First-principles data

[RPBE ΔSCF on r²SCAN+rVV10 geometries] bare Mo(110), Al atom (bonded to 2 C and Cl, and to 3 Mo of the surface) of intact adsorbed AlMe2Cl, coverage 0.89 per nm² (remark: its lab check passed, but had no case like this; its calibration, in a metal, may not carry over; at best metastable, as a reacted form is lower): aluminum 2p3/2 electron binding energy below the Fermi level after calibration against a single experimental peak = 72.81 eV
[RPBE] Rh [Fm-3m], Zr on Rh's site next to a vacancy of Rh, in the lowest form on its migration path (remark: the same calculation in PBEsol missed its lab check): relaxation volume = 1.3 Å³